First-principles data

According to PBE, a B dopant on a C site (B$_{\mathrm{C}}$) in CHf$_2$NZr [R3m] (14.3% B) has a DOS within ~0.4 eV of E$_F$ of 0.521 states/eV per atom.
At the rSCAN level, GeSiW [Pmmn] shows a DOS within ~0.4 eV of E$_F$ of 0.161 states/eV per atom.